{"formula": "YF3 (010) with one YF3 unit added", "case": "reaction Y(acac)2* + F* + Hacac(g) → Y(acac)3* + HF(g) at the added Y atom (originally bonded to 6 F), surface area of 1.66 nm² per cell", "xc": "rev-vdW-DF2//r²SCAN+rVV10", "remark": "not checked against measurements", "reaction energy of the ligand's uptake [eV]": 0.21}
{"formula": "clean α-Al2O3(0001)", "case": "reaction AlCl3(N2H4)* + N2H4(g) → AlCl3(N2H4)2* at a top Al atom (originally bonded to 3 O), surface area of 1.37 nm² per cell", "xc": "r²SCAN+rVV10", "remark": "not checked against measurements; a state may be metastable", "reaction energy of the ligand's uptake [eV]": -2.34}
{"formula": "surface-chlorinated monoclinic HfO2(-111) (Cl coverage: 9.2 atoms/nm²)", "case": "reaction Hf(OH)2* + Cl* + H2O(g) → Hf(OH)3* + HCl(g) at a top Hf atom (originally bonded to 4 O and 3 Cl), surface area of 1.31 nm² per cell", "xc": "ωB97M-V//r²SCAN+rVV10", "remark": "not checked against measurements; a state may be metastable; includes the strain of a crowded layer; may include a rearrangement of the surface", "reaction energy of the ligand's uptake [eV]": -0.10}
{"formula": "glassy ZrF4", "case": "reaction Zr(OCH3)2* + F* + Si(CH3)3(OCH3)(g) → Zr(OCH3)3* + SiF(CH3)3(g) at a top Zr atom (originally bonded to 6 F), surface area of 1.39 nm² per cell", "xc": "ωB97M-V//r²SCAN+rVV10", "remark": "not checked against measurements; a state may be metastable; one site of one small amorphous model", "reaction energy of the ligand's uptake [eV]": -0.22}
{"formula": "fluorinated bixbyite Y2O3(111), with 3.1 F per nm²", "case": "reaction Y(NMe2)2* + F* + Ga(NMe2)3(g) → Y(NMe2)3* + GaF(NMe2)2(g) at a top Y atom (originally bonded to 3 O and 3 F), 1.94 nm² cell", "xc": "ωB97M-V//r²SCAN+rVV10", "remark": "not checked against measurements; a state may be metastable", "reaction energy of the ligand's uptake [eV]": 1.57}
{"formula": "bare rutile GeO2(110)", "case": "reaction Ge(HCOO)2* + HCOOH(g) → Ge(HCOO)3* + H* (on O) at a top Ge atom (originally bonded to 5 O), 1.43 nm² cell", "xc": "ωB97M-V//r²SCAN+rVV10", "remark": "not checked against measurements; a state may be metastable; sensitive to the slab's thickness", "reaction energy of the ligand's uptake [eV]": -0.99}
{"formula": "(11-20) surface of α-AlF3", "case": "reaction Al(PMe3)* + PMe3(g) → Al(PMe3)2* at a top Al atom (originally bonded to 5 F), surface area of 1.39 nm² per cell", "xc": "HSE06-D3(BJ)//r²SCAN+rVV10", "remark": "not checked against measurements; a state may be metastable", "reaction energy of the ligand's uptake [eV]": -0.14}
{"formula": "(111) facet of BaF2", "case": "reaction Ba* + F* + Si(CH3)3(OCH3)(g) → Ba(OCH3)* + SiF(CH3)3(g) at a top Ba atom (originally bonded to 7 F), surface area of 1.48 nm² per cell", "xc": "HSE06-D3(BJ)//r²SCAN+rVV10", "remark": "not checked against measurements", "reaction energy of the ligand's uptake [eV]": 0.30}
{"formula": "(110) facet of CuCl", "case": "reaction Cu* + PMe3(g) → Cu(PMe3)* at a top Cu atom (originally bonded to 3 Cl), surface area of 1.60 nm² per cell", "xc": "HSE06-D3(BJ)//r²SCAN+rVV10", "remark": "not checked against measurements; the whole slab distorted, so it may not be the real surface", "reaction energy of the ligand's uptake [eV]": -1.58}
{"formula": "(01-12) facet of InF3", "case": "reaction In(NMe3)* + NMe3(g) → In(NMe3)2* at a top In atom (originally bonded to 6 F), surface area of 1.17 nm² per cell", "xc": "HSE06-D3(BJ)//r²SCAN+rVV10", "remark": "not checked against measurements; a state may be metastable", "reaction energy of the ligand's uptake [eV]": 0.45}
{"formula": "(111) facet of CaF2", "case": "reaction Ca* + pyridine(g) → Ca(py)* (py = pyridine) at a top Ca atom (originally bonded to 7 F), surface area of 1.52 nm² per cell", "xc": "ωB97M-V//r²SCAN+rVV10", "remark": "not checked against measurements", "reaction energy of the ligand's uptake [eV]": -0.68}
{"formula": "α-PdCl2(110)", "case": "reaction Pd* + Cl* + CF3COOH(g) → Pd(CF3COO)* + HCl(g) at a top Pd atom (originally bonded to 4 Cl), 1.55 nm² cell", "xc": "rev-vdW-DF2//r²SCAN+rVV10", "remark": "not checked against measurements", "reaction energy of the ligand's uptake [eV]": 0.60}